First-principles data

bilayer of α-In2Se3-type Ga2Te3 (fourfold side up) on α-In2Se3-type Ga2Te3 (fourfold side down) with its upper layer shifted 5/12 of the cell's long diagonal from AbBcA AbCcA stacking, sites lettered from the bottom, anions in capitals, AbBcA BcAaB is at 1/3 by r2SCAN+rVV10 (remark: not checked against measurements; a layer's own planes slip at some shifts, so it may keep its form only by symmetry) -> energy above the AbBcA BcAaB stacking 1.91 meV per unit cell, interlayer separation measured between the facing planes of atoms 3.315 angstrom